Calculated properties

According to HSE06, tetragonal Y4InZn (space group P4/mmm, no. 123) (on the lattice of Y4AuZn) has a theoretical E_gap of 0.00 eV.